Calculated properties

At the r²SCAN+rVV10 level, CoCp(CO)2 adsorbed on bare Cu(111) (coverage 1.14 per nm², intact) shows a shortest bond from adsorbate Co to surface Cu of 2.69 Å, a shortest bond from adsorbate C to surface Cu of 2.00 Å, a largest change in Co-C bond length on adsorption of 0.112 Å, a largest change in C-O bond length on adsorption of 0.022 Å and a largest change in C-C bond length on adsorption of -0.018 Å.